Formula; Symmetry; Case; Method; Remark; Result
MnGaSn; I4/mmm; spins alternating (110) planes; optB86b-vdW; -; "density of states within about 0.4 eV of the Fermi level 0.729 states/eV per atom; largest spin moment on one atom 2.099 μB"
trigonal Ge₃Si₂C; P3m1, No. 156; (10-10) biaxial strain, ε∥ = +2%, ε⊥ = 0; DFT (PBEsol); -; "density of states within about 0.4 eV of the Fermi level 0.166 states/eV per atom; energy relative to the unstrained cell 9.900 meV/atom; mean in-plane stress, positive in tension 4.277 GPa"
trigonal Ta₂Sn₃S₆Se₄; P3m1, No. 156; 0.5 GPa; HSE06 hybrid DFT; -; density of states within about 0.4 eV of the Fermi level 0.210 states/eV per atom
CoPd4In3; P2/m; -; DFT (PBEsol); -; "density of states within about 0.4 eV of the Fermi level 0.634 states/eV per atom; largest spin moment on one atom 1.229 μB"
trigonal ordered HfSe₀.₅S₀.₅; P-3m1, No. 164; -; vdW-DF-cx; -; density of states within about 0.4 eV of the Fermi level 0.337 states/eV per atom
orthorhombic AgAu₂Al₃In; Amm2, No. 38; fixed AgCu₂Al₃In cell; HSE06 hybrid DFT; -; density of states within about 0.4 eV of the Fermi level 0.313 states/eV per atom
monoclinic InPbSb; Cm, No. 8; -; DFT-LDA; -; density of states within about 0.4 eV of the Fermi level 0.487 states/eV per atom
lacunar spinel Nb₄GaS₈; -; -; DFT (PBEsol); -; density of states within about 0.4 eV of the Fermi level 0.491 states/eV per atom
orthorhombic MnFe₈Pd₂Ni; Pmm2, No. 25; -; HSE12; -; "density of states within about 0.4 eV of the Fermi level 0.283 states/eV per atom; spin polarisation near the Fermi level -44.18 %; largest spin moment on one atom 3.724 μB"
tetragonal Zr₂W₃TiC₆; P4mm, No. 99; +2% equibiaxial strain in (100); DFT-LDA; -; density of states within about 0.4 eV of the Fermi level 0.387 states/eV per atom
rhombohedral TaNb₆Co₆; R-3m, No. 166; -0.75% equibiaxial strain in (10-10); r2SCAN meta-GGA; -; "density of states within about 0.4 eV of the Fermi level 0.979 states/eV per atom; energy relative to the unstrained cell 2.350 meV/atom; mean in-plane stress, positive in tension -3.414 GPa"
orthorhombic Cu₂Bi₂SnO₄SeS; Cmcm, No. 63; -; r2SCAN meta-GGA; -; density of states within about 0.4 eV of the Fermi level 0.169 states/eV per atom
TiSnNbS6; P-31c; -; rev-vdW-DF2; -; density of states within about 0.4 eV of the Fermi level 0.274 states/eV per atom
trigonal W₃VS₆Se₂; P3m1, No. 156; 1 GPa; r2SCAN+D3(BJ); -; "density of states within about 0.4 eV of the Fermi level 0.089 states/eV per atom; spin polarisation near the Fermi level -50.60 %; largest spin moment on one atom 0.871 μB"
PtMoO4; P2/c; on the lattice of NiMoO4; mTASK; -; density of states within about 0.4 eV of the Fermi level 0.185 states/eV per atom
CaCu4SbAs; Cmmm; at 3 GPa; DFT (PBEsol); -; density of states within about 0.4 eV of the Fermi level 0.241 states/eV per atom
monoclinic ordered Ge₂.₅Si₁.₅C₃; Cm, No. 8; +2% equibiaxial strain in (001); GFN1-xTB (tight binding); -; density of states within about 0.4 eV of the Fermi level 0.071 states/eV per atom
rhombohedral HfNb₃O₈; R-3m, No. 166; (0001) biaxial strain, ε∥ = +2%, ε⊥ = 0; DFT-LDA; -; density of states within about 0.4 eV of the Fermi level 0.799 states/eV per atom
monoclinic Pt₃Ni₅Ge₃Si₅; Cm, No. 8; -; DFT (PBEsol); -; density of states within about 0.4 eV of the Fermi level 0.310 states/eV per atom
rhombohedral Zr₃TaMo₈; R3m, No. 160; -; HSE06 hybrid DFT; -; density of states within about 0.4 eV of the Fermi level 0.407 states/eV per atom
Mn8P2Sb5As; Cm; -; HSE06 hybrid DFT; -; "density of states within about 0.4 eV of the Fermi level 0.405 states/eV per atom; spin polarisation near the Fermi level -11.48 %; largest spin moment on one atom 3.608 μB"
tetragonal TaRuW₂Mo₂; I4/mmm, No. 139; fixed TaTiW₂Mo₂ cell; HSE06 hybrid DFT; -; density of states within about 0.4 eV of the Fermi level 0.722 states/eV per atom
rhombohedral Ba₂CoB₂O₆; R-3m, No. 166; +2.4% equibiaxial strain in (0001); mBEEF; doubtful: the average over energy may be far from the value at the Fermi level itself, and can even change the other way; density of states within about 0.4 eV of the Fermi level 0.254 states/eV per atom
tetragonal Fe₂ZnGa; I4/mmm, No. 139; -; r2SCAN meta-GGA; -; "density of states within about 0.4 eV of the Fermi level 0.408 states/eV per atom; largest spin moment on one atom 2.658 μB"